formula  space group  case  method  remark  result
clean Ge(100)-p(2×2) with buckled dimers  -  C atom (bonded to 3 H and N; one of 2 alike) of intact adsorbed HNMe2, surface coverage 0.78 nm⁻²  r2SCAN ΔSCF on r2SCAN+rVV10 geometries  not checked against measurements  C 1s core-level shift (CLS) vs. C bonded to 3 H and N in gas-phase HNMe2 -0.28 eV; initial-state part of the C 1s shift (relative to C bonded to 3 H and N in gaseous HNMe2) 1.83 eV; final-state (screening) part of the C 1s shift (relative to C bonded to 3 H and N in gaseous HNMe2) -2.11 eV
SiO2 on the polar faces of 4H-SiC  -  C atom (bonded to 3 Si at 1.78 Å; 2.0 Å from the defect's centre; 3.2 Å into the 4H-SiC from the interface at the C face (000-1) of 4H-SiC) at a Si vacancy (charge -3; spin moment 1 μB; 3.8 Å into the 4H-SiC from the interface at the C face (000-1) of 4H-SiC) in a stack  r2SCAN ΔSCF on HSE06 geometries  atoms' shifts narrowly missed their lab check; one small model of the interface; the mean of any spin-split line  C 1s BE shift vs. the same atom without the defect -3.16 eV
clean Mo(110)  -  C atom (bonded to H and 2 C, and to Mo of the surface; C-C 1.43 to 1.47 Å, C-surface Mo 2.49 Å; one of 3 alike) of intact adsorbed SiPh(OMe)3, surface coverage 0.65 nm⁻²  r2SCAN ΔSCF on r2SCAN+rVV10 geometries  not checked against measurements  core-level C 1s binding-energy shift (relative to C bonded to H and 2 C in gaseous SiPh(OMe)3, a mean over 3 such atoms, after adding the adsorbate-free surface's work function) -0.82 eV; initial-state part of the C 1s shift (relative to C bonded to H and 2 C in gaseous SiPh(OMe)3, a mean over 3 such atoms, after adding the adsorbate-free surface's work function) 1.93 eV; final-state (screening) part of the C 1s shift (relative to C bonded to H and 2 C in gaseous SiPh(OMe)3, a mean over 3 such atoms, after adding the adsorbate-free surface's work function) -2.75 eV
clean Ta(110)  -  C atom (in C6H14NSi; bonded to H, N and 2 C; one of 2 alike) of reacted SiH3(NiPr2) (split into C6H14NSi (on Ta) and 3 × H (on Ta)), surface coverage 0.81 nm⁻²  RPBE ΔSCF on r2SCAN+rVV10 geometries  not checked against measurements; other products may be lower; a charge-transfer final state, so the main line may lie higher  core-level C 1s binding-energy shift (relative to C bonded to H, N and 2 C in gaseous SiH3(NiPr2), after adding the adsorbate-free surface's work function) -1.25 eV
diamond (carbon)  -  complex of a substitutional N atom and a substitutional Sn atom, charge +1, atom: C with 1 N at 1.51 Å and 3 C at 1.51 to 1.57 Å, 1.5 Å from the defect  r2SCAN ΔSCF  such values missed their lab check; one k-point can split like atoms by about 0.3 eV  binding-energy shift of the C 1s photoemission peak from its position in the defect-free material 2.23 eV; initial-state component of the carbon 1s XPS chemical shift, referenced to the defect-free host 2.28 eV; screening contribution to the C 1s binding-energy shift with respect to the pristine crystal -0.05 eV
hydroxyl-covered wurtzite-type ZnO(0001) bearing 5.6 bridge-bonded OH groups per square nanometer  -  C atom (bonded to 3 H and C; C-C 1.53 Å) of intact adsorbed acetylacetone (enol), surface coverage 0.92 nm⁻²  r2SCAN ΔSCF on r2SCAN+rVV10 geometries  not checked against measurements; the slab has an unscreened polarization field; at best metastable, as a reacted form is lower; a bond of the surface opens  carbon 1s core-electron binding energy shift (ΔCEBE) relative to the C site bonded to 3 H and one C in gaseous H(acac), 1.49 Å from its non-hydrogen neighbor -3.13 eV; initial-state part of the C 1s shift (relative to C bonded to 3 H and C in gaseous Hacac, 1.49 Å from its heavy neighbour) -1.87 eV; final-state (screening) part of the C 1s shift (relative to C bonded to 3 H and C in gaseous Hacac, 1.49 Å from its heavy neighbour) -1.26 eV
pristine TiN(100)  -  C atom (bonded to H and 2 C, and to Ti of the surface) of intact adsorbed MgCp2, surface coverage 0.86 nm⁻²  PBEsol ΔSCF on r2SCAN+rVV10 geometries  not checked against measurements; partly dissociated, with a bond stretched by over 18%  core-level C 1s binding-energy shift (relative to C bonded to H, 2 C and Mg in gaseous MgCp2, after adding the adsorbate-free surface's work function) -2.38 eV
fluorinated monoclinic HfO2(-111) with a surface F density of 18.3 × 10¹⁴ cm⁻²  -  C atom (bonded to O and Co; C-O 1.14 Å, C-Co 1.73 Å) of intact adsorbed CoCp(CO)2, surface coverage 0.76 nm⁻²  r2SCAN ΔSCF on r2SCAN+rVV10 geometries  not checked against measurements; the surface is metastable, as it has a lower form; a bond of the surface opens  core-level C 1s binding-energy shift (relative to C bonded to O and Co in gaseous CoCp(CO)2) 0.39 eV; initial-state part of the C 1s shift (relative to C bonded to O and Co in gaseous CoCp(CO)2) 1.19 eV; final-state (screening) part of the C 1s shift (relative to C bonded to O and Co in gaseous CoCp(CO)2) -0.80 eV
surface of dried amorphous SiO2, with exposed Si atoms under strain and 1.4 free OH per square nanometre  -  C atom (bonded to 3 H and N; one of 8 alike) of intact adsorbed Sn(NMe2)4, surface coverage 0.69 nm⁻²  HSE06 ΔSCF on r2SCAN+rVV10 geometries  not checked against measurements; one small patch, and a learned potential made the glass; the surface is metastable, as it has a lower form  C 1s core-level shift (CLS) referenced to C with 3 H and one N as bonded neighbors in the isolated Sn(NMe2)4 molecule 0.76 eV
pristine MgO(100)  -  C atom (in a molecule with no bond to the surface; bonded to 3 H and N; one of 6 alike) of intact adsorbed HfCp(NMe2)3, surface coverage 0.71 nm⁻²  PBEsol ΔSCF on r2SCAN+rVV10 geometries  not checked against measurements  C 1s BE shift with respect to C attached to 3 H and one N in the free CpHf(NMe2)3 molecule -0.35 eV
pristine Cu2O(111)  -  C atom (in C8H21N2Si; bonded to 3 H and C; one of 4 alike) of reacted SiH2(NEt2)2 (split into C8H21N2Si (on Cu and O) and H (on Cu)), surface coverage 0.81 nm⁻²  PBEsol ΔSCF on r2SCAN+rVV10 geometries  not checked against measurements; another termination may be more stable; the surface is metastable, as it has a lower form; includes a rearrangement of the slab; other products may be lower  C 1s core-level shift (CLS) relative to C bonded to 3 H and C in gas-phase SiH2(NEt2)2 0.26 eV
hydroxylated β-Ga2O3(010) surface with 5.8 terminal and 5.8 bridging OH groups per nm²  -  C atom (in C5H5Mg; bonded to H, 2 C and Mg; one of 5 alike) of the adsorbed product of the step O-H* + MgCp2 → O-Mg(C5H5)* + CpH, surface coverage 0.73 nm⁻²  HSE06 ΔSCF on r2SCAN+rVV10 geometries  not checked against measurements; the product may have lower forms  C 1s binding energy shift relative to C bonded to H, 2 C and Mg in gas-phase MgCp2 -1.12 eV
pristine GaN(10-10)  -  C atom (in C2H5Al; bonded to 2 H, C and Al) of reacted AlEt3 (split into C2H5Al (on Ga and N) and 2 × C2H5 (on Ga)), surface coverage 1.01 nm⁻²  HSE06 ΔSCF on r2SCAN+rVV10 geometries  not checked against measurements; other products may be lower  C 1s CLS (ref. C bonded to 2 H, C and Al in AlEt3 gas) -0.11 eV
clean Pd(111)  -  C atom (in C2H5; bonded to 2 H and C, and to Pd of the surface; one of 2 alike) of reacted GaEt3 (split into C2H5Ga (on Pd) and 2 × C2H5 (on Pd)), surface coverage 0.95 nm⁻²  PBEsol ΔSCF on r2SCAN+rVV10 geometries  not checked against measurements; other products may be lower  core-level C 1s binding-energy shift (relative to C bonded to 2 H, C and Ga in gaseous GaEt3, after adding the adsorbate-free surface's work function) -0.94 eV
hydroxylated monoclinic ZrO2(-111) surface (4.5 bridging OH/nm²)  -  C atom (bonded to 3 H and C; one of 2 alike) of intact adsorbed ZnEt2, surface coverage 0.75 nm⁻²  PBEsol ΔSCF on r2SCAN+rVV10 geometries  not checked against measurements; a bond of the surface opens  core-level C 1s binding-energy shift relative to C bonded to 3 H and C in gaseous ZnEt2 -1.43 eV
clean Ir(111)  -  C atom (in C7H9Ru; bonded to 2 H and 2 C) of the adsorbed product of the step Ru(EtCp)2 → Ru(EtCp)* + EtCp*, surface coverage 0.98 nm⁻²  RPBE ΔSCF on r2SCAN+rVV10 geometries  not checked against measurements; the product may have lower forms  core-level C 1s binding-energy shift (relative to C bonded to 2 H and 2 C in gaseous Ru(EtCp)2, after adding the adsorbate-free surface's work function) -0.19 eV
In2O3(111) (bixbyite, hydroxylated, bridging OH: 3.4 nm⁻²)  -  C atom (in C2H3O2; bonded to 2 O and C) of reacted acetic acid (split into C2H3O2 (on In) and H (on O)), surface coverage 0.56 nm⁻²  PBEsol ΔSCF on r2SCAN+rVV10 geometries  not checked against measurements; other products may be lower; less sure, as electrons probably drifted into a level that the hole pulls down  chemical shift ΔEb of the carbon 1s binding energy relative to carbon bonded to 2 oxygen atoms and to carbon in AcOH vapour -2.29 eV
hydroxylated anatase TiO2(001), with 4.7 terminal OH per nm²  -  C atom (bonded to 3 H and C) of intact adsorbed EtOH, coverage 0.78 per nm²  PBEsol ΔSCF on r2SCAN+rVV10 geometries  not checked against measurements; the real surface's full reconstruction is left out  C 1s core-level shift relative to C bonded to 3 H and C in gas-phase EtOH -0.34 eV
4H-silicon carbide  P63mc, #186  complex of a Be-on-Si substitution and a P-on-Si substitution, 4H polytype, charge -1, on the Si site with 4 C at 1.88 to 1.89 Å and the Si site with 4 C at 1.89 to 1.90 Å, atom: C with 1 P at 1.76 Å, 2 Si at 1.87 Å and 1 Be at 1.97 Å, 1.8 Å from the defect  r2SCAN ΔSCF  such values missed their lab check  ΔEB(C 1s) relative to the same site in the perfect lattice -0.52 eV; ΔEB(C 1s) relative to the perfect-crystal C site average -0.55 eV; C 1s initial-state CLS vs. the equivalent site in defect-free bulk -0.48 eV; final-state contribution to the C 1s core-level shift relative to the same site in the perfect crystal -0.04 eV
clean Cu(111)  -  C atom (in C2H5; bonded to 3 H and C; one of 2 alike) of the adsorbed product of the step ZnEt* → Zn* + Et* (earlier: ZnEt2 dissociates at its bond to Et), surface coverage 1.14 nm⁻²  PBEsol ΔSCF on r2SCAN+rVV10 geometries  not checked against measurements; the product may have lower forms  ΔBE (C 1s, adsorbate-free surface WF added) vs. C bonded to 3 H and C in DEZn gas -1.12 eV
zinc-blende gallium arsenide  -  complex of antisite As on the Ga sublattice and a C-on-As substitution, charge +1, atom: C with 1 As at 2.01 Å and 3 Ga at 2.12 Å, part of the defect  HSE06 ΔSCF on r2SCAN geometries  such values missed their lab check; one k-point can split like atoms by about 0.3 eV  C 1s core-level binding energy shift relative to substitutional C on the As site in charge state -1 1.35 eV
bare Rh(111)  -  C atom (in a molecule with no bond to the surface; bonded to 3 H and C; one of 3 alike) of intact adsorbed GaEt3, coverage 1.01 per nm²  PBEsol ΔSCF on r2SCAN+rVV10 geometries  not checked against measurements; at best metastable, as a reacted form is lower; a charge-transfer final state, so the main line may lie higher  ΔBE (C 1s, adsorbate-free surface WF added) vs. C bonded to 3 H and C in TEGa gas -0.77 eV
Si(100)-(2×1):H with H–Si–Si–H dimers  -  C atom (in C5H7NiO2; bonded to 3 H and C; one of 2 alike) of the adsorbed product of the step Si-H* + Ni(acac)2 → Si-Ni(acac)* + Hacac, surface coverage 0.85 nm⁻²  r2SCAN ΔSCF on r2SCAN+rVV10 geometries  not checked against measurements; the product may have lower forms  core-level C 1s binding-energy shift (relative to C bonded to 3 H and C in gaseous Ni(acac)2) -0.81 eV; initial-state part of the C 1s shift (relative to C bonded to 3 H and C in gaseous Ni(acac)2) 0.31 eV; final-state (screening) part of the C 1s shift (relative to C bonded to 3 H and C in gaseous Ni(acac)2) -1.12 eV
NH2/NH-terminated a-Si3N4 (4.3 NH2 nm⁻², 4.3 NH nm⁻²)  -  C atom (bonded to 3 H and N; C-N 1.45 Å; one of 7 alike) of intact adsorbed Zr(NMe2)4, surface coverage 0.86 nm⁻²  r2SCAN ΔSCF on r2SCAN+rVV10 geometries  not checked against measurements; one small patch, and a learned potential made the glass; the surface is metastable, as it has a lower form; partly dissociated, with a bond stretched by over 18%; a bond of the surface opens  core-electron binding-energy shift, C 1s, relative to C bonded to 3 H and N in Zr(NMe2)4 gas, averaged over 8 such sites -0.76 eV; initial-state part of the C 1s shift (relative to C bonded to 3 H and N in gaseous Zr(NMe2)4, a mean over 8 such atoms) 0.14 eV; core-hole screening (final-state) term of the C 1s binding energy shift w.r.t. C with 3 H and one N neighbors in gas-phase TDMAZ, a mean over 8 such atoms -0.90 eV
clean Ru(0001)  -  C atom (bonded to H, 2 C and Hf, and to Ru of the surface) of intact adsorbed HfCp2Cl2, surface coverage 0.99 nm⁻²  RPBE ΔSCF on r2SCAN+rVV10 geometries  not checked against measurements; partly dissociated, with a bond stretched by over 18%  core-level C 1s binding-energy shift (relative to C bonded to H, 2 C and Hf in gaseous HfCp2Cl2, after adding the adsorbate-free surface's work function) -1.19 eV
pristine AlN(10-10)  -  C atom (in C12H10Co2O6; bonded to O and Co; one of 3 alike) of reacted dicobalt hexacarbonyl tert-butylacetylene (rearranged), surface coverage 0.59 nm⁻²  r2SCAN ΔSCF on r2SCAN+rVV10 geometries  not checked against measurements; other products may be lower; less sure, as electrons probably drifted into a level that the hole pulls down  core-level C 1s binding-energy shift (relative to C bonded to O and Co in gaseous CCTBA, a mean over 6 such atoms) -0.99 eV; final-state (screening) part of the C 1s shift (relative to C bonded to O and Co in gaseous CCTBA, a mean over 6 such atoms) -1.29 eV
α-Al2O3 (0001) (hydroxylated, bridging OH: 15.3 nm⁻²)  -  C atom (in a molecule with no bond to the surface; bonded to 2 H and 2 C; one of 2 alike) of intact adsorbed 3-hexyne, surface coverage 0.73 nm⁻²  PBEsol ΔSCF on r2SCAN+rVV10 geometries  not checked against measurements  core-level C 1s binding-energy shift (relative to C bonded to 2 H and 2 C in gaseous hexyne) -1.08 eV
gaseous ethylamine (EtNH2)  -  C atom (bonded to 2 H, N and C), free molecule  all-electron r2SCAN ΔSCF on r2SCAN+rVV10 geometries  -  carbon 1s core-electron binding energy shift (ΔCEBE) from C bonded to 4 H in gaseous CH4 0.65 eV